DFT results

## a-InGaZnO4 obtained at a quenching rate of 3 K ps⁻¹, O atom (bonded to 1 In, 1 Ga and 1 Zn; 3.63 Å from the defect) at interstitial H (charge -1; as a hydroxyl; nearest metals Ga at 2.5 Å, Zn at 2.5 Å, In at 2.6 Å, In at 2.6 Å and Zn at 3.3 Å)
HSE06 on r²SCAN geometries results
remark: such values missed their lab check; a learned potential made the glass; it may ionize in a larger cell; metals trap two of the electrons, and in HSE06 such forms are almost never as stable as charge +1
quadrupole coupling C_Q of ¹⁷O: 5.20 MHz